DFT results

According to r2SCAN, Sc4SbPTe2 [P2/m] has a reflectance trough wavelength of 500 nm and a reflectivity at the dip of 32 %.
At the r2SCAN level, ScZrRuZn [F-43m] shows a reflectance trough wavelength of 420 nm and a reflectivity at the dip of 37 %.
According to r2SCAN, CaHf2Zr3N6 [C2/m] has a reflectance trough wavelength of 440 nm and a reflectivity at the dip of 6 %.
According to r2SCAN, AgIn [Pmmn] has a reflectance trough wavelength of 680 nm and a reflectivity at the dip of 78 %.
According to r2SCAN, Zr4ZnGa3 [Pmm2] has a reflectance trough wavelength of 530 nm and a reflectivity at the dip of 36 %.
According to r2SCAN, Sc5Se4S [Immm] has a reflectance trough wavelength of 440 nm and a reflectivity at the dip of 4 %.
According to r2SCAN, La3Pt2Zn2Si4 [Immm] has a reflectance trough wavelength of 690 nm and a reflectivity at the dip of 43 %.
According to r²SCAN+rVV10, HfNbSe4 [P2/m] has a reflectance trough wavelength of 420 nm and a reflectivity at the dip of 22 %.